r²SCAN predicts that Hf2Ti3Si4(100) surface (P2_1/c, No. 14) has an E_vac − E_F of 4.96 eV.